At the r2SCAN meta-GGA level, an O atom (bonded to 2 In and 1 Ga; to 3 In and 1 Ga without the defect; 3.05 Å from the defect) at an O vacancy (charge 0; the missing O was bonded to 1 In, 2 Ga and 1 Zn; nearest metals Zn at 1.7 Å, Ga at 1.8 Å, Ga at 1.9 Å, In at 2.5 Å and Zn at 3.7 Å) in a-InGaZnO4 at a low density of 5.24 g/cm³ (remark: such values missed their lab check; a learned potential made the glass; the sign means little, as η is near 1) shows a quadrupole coupling C_Q of ¹⁷O of 4.39 MHz and a field-gradient asymmetry η of 0.91.